Relaxed structures from a DFT study of MoF6 adsorbed on hydroxylated monoclinic HfO2(001), with 7.6 bridging OH per nm²

They can include metastable forms and reference structures, such as a clean host or a free molecule. Learned potentials proposed many of the starting structures, and made any amorphous part.

A slab (F6H16Hf32MoO72), relaxed in r2SCAN+rVV10 with the first 36 atoms held:
127
Lattice="10.179 0 0 0 10.3684 0 0 0 32" pbc="T T F"
H 3.292 1.962 5
H 8.381 1.962 5.001
H 3.289 7.146 5
H 8.379 7.145 5
O 3.831 1.323 5.473
O 8.92 1.323 5.473
O 3.829 6.508 5.472
O 8.919 6.507 5.472
H 0.565 0.193 5.641
H 5.654 0.192 5.641
H 0.564 5.377 5.64
H 5.653 5.374 5.643
O 4.339 3.885 5.775
O 9.429 3.885 5.775
O 4.34 9.069 5.774
O 9.429 9.069 5.774
O 1.188 0.791 6.1
O 6.277 0.791 6.099
O 1.187 5.975 6.099
O 6.276 5.973 6.1
Hf 2.993 4.966 6.691
Hf 8.083 4.966 6.691
Hf 2.994 10.15 6.691
Hf 8.083 10.15 6.691
Hf 5.069 2.405 6.925
Hf 10.159 2.406 6.925
Hf 5.069 7.59 6.924
Hf 10.158 7.59 6.924
O 1.733 3.438 7.218
O 6.823 3.437 7.218
O 1.733 8.621 7.218
O 6.823 8.621 7.218
O 3.591 1.225 8.029
O 8.681 1.225 8.029
O 3.591 6.409 8.028
O 8.681 6.409 8.028
O 4.034 3.885 8.309
O 9.123 3.885 8.308
O 4.039 9.073 8.31
O 9.121 9.073 8.316
O 0.81 1.647 8.84
O 5.907 1.641 8.837
O 0.815 6.83 8.834
O 5.904 6.829 8.831
Hf 2.463 2.768 9.198
Hf 7.557 2.768 9.205
Hf 2.464 7.958 9.2
Hf 7.547 7.963 9.205
Hf 4.695 5.402 9.648
Hf 9.79 5.399 9.646
Hf 4.709 0.214 9.661
Hf 9.787 0.219 9.666
O 6.382 4.248 9.942
O 1.3 4.258 9.937
O 1.301 9.455 9.932
O 6.396 9.453 9.96
O 3.135 1.329 10.6
O 8.205 1.329 10.639
O 3.13 6.51 10.592
O 8.219 6.511 10.584
O 3.619 3.836 10.872
O 8.712 3.83 10.867
O 3.627 9.024 10.867
O 8.71 9.033 10.885
O 0.353 0.894 11.544
O 0.355 6.076 11.523
O 5.46 6.087 11.507
O 5.454 0.904 11.553
Hf 2.042 4.935 11.815
Hf 7.154 4.956 11.792
Hf 2.059 10.129 11.814
Hf 7.156 10.145 11.857
Hf 4.26 2.392 12.267
Hf 9.362 2.385 12.305
Hf 4.295 7.574 12.259
Hf 9.393 7.593 12.258
O 0.837 3.499 12.621
O 5.928 3.526 12.64
O 0.89 8.668 12.58
O 5.985 8.667 12.597
O 7.817 6.466 13.141
O 2.7 1.273 13.171
O 2.71 6.455 13.152
O 7.762 1.283 13.3
O 3.151 3.934 13.428
O 8.245 3.95 13.407
O 3.187 9.127 13.426
O 8.314 9.146 13.471
O 5.013 6.899 14.204
O 10.105 6.944 14.23
O 10.075 1.744 14.268
O 4.973 1.775 14.272
Hf 6.674 2.847 14.513
Hf 1.707 7.922 14.509
Hf 6.779 7.912 14.496
Hf 1.672 2.757 14.569
Hf 8.871 5.396 14.738
Hf 3.722 0.218 14.796
Hf 3.736 5.392 14.775
Hf 8.891 0.198 14.885
O 0.497 9.536 15.235
O 5.509 9.474 15.202
O 0.522 4.433 15.304
O 5.583 4.487 15.291
H 6.228 5.158 15.629
O 2.383 1.298 15.717
O 7.491 6.424 15.686
O 2.412 6.484 15.713
O 8.066 3.782 15.834
H 1.133 5.036 15.777
O 7.31 1.253 15.857
H 1.04 10.055 15.86
O 2.959 3.837 15.975
O 2.872 9.042 15.992
O 7.909 8.998 15.986
H 5.835 9.739 16.082
H 3.357 8.419 16.539
H 3.45 3.249 16.556
H 8.319 8.463 16.67
H 7.905 3.826 16.782
F 9.303 0.711 16.939
F 6.127 2.592 17.341
F 5.834 0.104 17.569
Mo 7.407 1.179 17.736
F 8.501 2.594 18.197
F 8.014 10.06 18.631
F 6.667 1.555 19.39

A slab (F6H16Hf32MoO72), relaxed in r2SCAN+rVV10 with the first 36 atoms held:
127
Lattice="10.179 0 0 0 10.3684 0 0 0 32" pbc="T T F"
H 3.292 1.962 5
H 8.381 1.962 5.001
H 3.289 7.146 5
H 8.379 7.145 5
O 3.831 1.323 5.473
O 8.92 1.323 5.473
O 3.829 6.508 5.472
O 8.919 6.507 5.472
H 0.565 0.193 5.641
H 5.654 0.192 5.641
H 0.564 5.377 5.64
H 5.653 5.374 5.643
O 4.339 3.885 5.775
O 9.429 3.885 5.775
O 4.34 9.069 5.774
O 9.429 9.069 5.774
O 1.188 0.791 6.1
O 6.277 0.791 6.099
O 1.187 5.975 6.099
O 6.276 5.973 6.1
Hf 2.993 4.966 6.691
Hf 8.083 4.966 6.691
Hf 2.994 10.15 6.691
Hf 8.083 10.15 6.691
Hf 5.069 2.405 6.925
Hf 10.159 2.406 6.925
Hf 5.069 7.59 6.924
Hf 10.158 7.59 6.924
O 1.733 3.438 7.218
O 6.823 3.437 7.218
O 1.733 8.621 7.218
O 6.823 8.621 7.218
O 3.591 1.225 8.029
O 8.681 1.225 8.029
O 3.591 6.409 8.028
O 8.681 6.409 8.028
O 4.034 3.887 8.319
O 9.125 3.89 8.317
O 4.034 9.069 8.304
O 9.126 9.068 8.302
O 0.816 1.648 8.835
O 5.904 1.647 8.823
O 0.81 6.829 8.845
O 5.906 6.825 8.838
Hf 2.459 2.781 9.21
Hf 7.548 2.777 9.201
Hf 7.56 7.948 9.199
Hf 2.463 7.956 9.195
Hf 4.691 0.223 9.643
Hf 9.791 0.212 9.64
Hf 4.709 5.397 9.662
Hf 9.798 5.396 9.674
O 1.296 9.441 9.937
O 6.387 9.445 9.916
O 1.305 4.268 9.957
O 6.396 4.266 9.957
O 3.123 1.33 10.599
O 8.222 1.323 10.572
O 3.128 6.511 10.607
O 8.211 6.506 10.639
O 3.628 3.849 10.895
O 8.715 3.84 10.883
O 3.61 9.024 10.859
O 8.711 9.003 10.852
O 0.352 0.891 11.523
O 5.464 0.922 11.486
O 5.454 6.088 11.541
O 0.354 6.066 11.566
Hf 7.153 4.955 11.849
Hf 2.04 10.123 11.814
Hf 7.158 10.155 11.754
Hf 2.081 4.954 11.863
Hf 4.283 2.391 12.273
Hf 9.423 2.42 12.261
Hf 4.229 7.556 12.251
Hf 9.356 7.558 12.3
O 0.926 3.472 12.602
O 5.994 3.47 12.598
O 0.82 8.682 12.623
O 5.911 8.72 12.58
O 7.853 1.277 13.117
O 2.694 1.283 13.162
O 2.684 6.475 13.196
O 7.748 6.469 13.298
O 3.138 9.124 13.408
O 8.236 9.143 13.372
O 3.22 3.975 13.507
O 8.324 3.989 13.452
O 5.031 1.644 14.158
O 4.958 6.955 14.207
O 10.102 1.768 14.253
O 10.019 6.945 14.309
Hf 6.804 2.647 14.444
Hf 6.645 8.052 14.407
Hf 1.707 2.767 14.548
Hf 1.654 7.915 14.552
Hf 8.893 0.175 14.724
Hf 3.726 0.191 14.763
Hf 8.847 5.363 14.913
Hf 3.787 5.419 14.97
O 5.504 4.095 15.239
O 0.487 4.439 15.222
O 0.533 9.616 15.314
O 5.581 9.653 15.254
H 6.241 10.345 15.549
H 1.105 5.104 15.631
O 7.447 1.12 15.657
O 2.41 1.281 15.72
O 2.259 6.415 15.714
H 1.154 10.246 15.743
O 8.039 3.654 15.844
O 7.063 6.421 15.797
O 8.087 8.866 15.804
O 2.978 8.955 15.937
O 2.84 3.833 16.059
H 5.794 4.272 16.14
H 3.291 3.193 16.615
H 3.441 8.398 16.568
H 7.795 9.03 16.706
H 8.161 3.377 16.753
F 4.897 5.928 16.859
F 8.814 5.726 17.129
F 6.048 8.056 17.347
Mo 6.865 6.383 17.603
F 6.759 4.561 17.905
F 8.036 7.375 18.594
F 5.8 6.412 19.118

A slab (F6H16Hf32MoO72), relaxed in r2SCAN+rVV10 with the first 36 atoms held:
127
Lattice="10.179 0 0 0 10.3684 0 0 0 32" pbc="T T F"
H 3.292 1.962 5
H 8.381 1.962 5.001
H 3.289 7.146 5
H 8.379 7.145 5
O 3.831 1.323 5.473
O 8.92 1.323 5.473
O 3.829 6.508 5.472
O 8.919 6.507 5.472
H 0.565 0.193 5.641
H 5.654 0.192 5.641
H 0.564 5.377 5.64
H 5.653 5.374 5.643
O 4.339 3.885 5.775
O 9.429 3.885 5.775
O 4.34 9.069 5.774
O 9.429 9.069 5.774
O 1.188 0.791 6.1
O 6.277 0.791 6.099
O 1.187 5.975 6.099
O 6.276 5.973 6.1
Hf 2.993 4.966 6.691
Hf 8.083 4.966 6.691
Hf 2.994 10.15 6.691
Hf 8.083 10.15 6.691
Hf 5.069 2.405 6.925
Hf 10.159 2.406 6.925
Hf 5.069 7.59 6.924
Hf 10.158 7.59 6.924
O 1.733 3.438 7.218
O 6.823 3.437 7.218
O 1.733 8.621 7.218
O 6.823 8.621 7.218
O 3.591 1.225 8.029
O 8.681 1.225 8.029
O 3.591 6.409 8.028
O 8.681 6.409 8.028
O 4.037 3.888 8.314
O 9.122 3.887 8.317
O 4.035 9.07 8.306
O 9.124 9.071 8.306
O 0.816 1.645 8.83
O 5.903 1.647 8.836
O 0.815 6.827 8.833
O 5.902 6.829 8.842
Hf 2.463 2.775 9.2
Hf 7.549 2.776 9.209
Hf 2.464 7.952 9.198
Hf 7.553 7.957 9.199
Hf 4.702 0.212 9.645
Hf 9.784 0.222 9.651
Hf 4.71 5.395 9.667
Hf 9.788 5.403 9.654
O 1.3 4.266 9.941
O 1.293 9.441 9.936
O 6.389 9.445 9.936
O 6.398 4.265 9.957
O 3.133 1.325 10.587
O 8.214 1.331 10.601
O 3.128 6.509 10.615
O 8.216 6.513 10.604
O 3.622 3.836 10.877
O 8.72 3.848 10.895
O 3.617 9.018 10.861
O 8.709 9.025 10.863
O 0.362 0.91 11.514
O 5.449 0.89 11.526
O 0.365 6.094 11.524
O 5.445 6.066 11.557
Hf 2.045 4.944 11.818
Hf 7.143 10.129 11.813
Hf 2.063 10.155 11.787
Hf 7.169 4.953 11.857
Hf 4.317 2.397 12.262
Hf 9.376 2.403 12.285
Hf 4.264 7.566 12.271
Hf 9.351 7.573 12.262
O 0.901 3.465 12.597
O 5.991 3.485 12.612
O 0.844 8.723 12.623
O 5.924 8.677 12.601
O 2.734 1.277 13.153
O 7.797 1.29 13.171
O 2.655 6.452 13.225
O 7.802 6.487 13.187
O 3.215 3.943 13.432
O 3.159 9.135 13.408
O 8.238 9.144 13.409
O 8.3 3.969 13.497
O 10.107 1.701 14.233
O 10.086 6.964 14.215
O 5.002 1.767 14.254
O 4.919 6.934 14.252
Hf 1.683 2.71 14.511
Hf 6.797 2.751 14.547
Hf 6.717 7.932 14.525
Hf 1.605 8.016 14.458
Hf 3.773 0.2 14.765
Hf 8.813 0.191 14.787
Hf 3.765 5.33 14.772
Hf 8.836 5.462 14.931
O 0.532 4.325 15.178
O 5.546 4.416 15.271
O 0.492 9.625 15.308
O 5.581 9.609 15.312
H 6.194 5.151 15.546
O 7.416 1.215 15.705
O 2.424 1.262 15.72
O 7.209 6.37 15.657
H 1.128 10.286 15.664
H 6.229 10.268 15.665
F 2.336 6.448 15.75
O 2.949 8.918 15.859
O 8.071 8.899 15.87
O 8.029 3.783 15.964
O 2.896 3.872 16.007
H 0.92 4.665 15.998
H 3.364 3.271 16.591
F 9.662 6.062 16.756
H 8.249 8.547 16.753
H 2.724 8.85 16.792
H 7.914 3.728 16.916
F 1.072 7.882 17.811
F 8.754 7.882 18.412
F 1.276 5.384 18.491
Mo 10.155 6.679 18.753
F 8.905 5.367 19.132
O 0.356 7.147 20.299
